{"formula": "Hf2Fe2In", "sg": "P4/mbm", "xc": "PBEsol+DMFT", "highest long-lived on-site d-electron moment in the paramagnetic (PM) phase [μ_B]": 0.817, "instantaneous d-shell moment (maximum over sites) [μ_B]": 1.880, "quasiparticle mass renormalisation": 1.974}